Formula	System	Functional	Remark	Oxygen-17 quadrupolar coupling C_Q [MHz]
amorphous InGaZnO4 of low density (5.24 g/cm³)	O atom (bonded to 2 In, 1 Ga and 1 Zn at 1.93 to 2.33 Å), defect-free, quenched sample 7	r²SCAN with semicore states	such values missed their lab check; a learned potential made the glass; the sign means little, as η is near 1	-2.37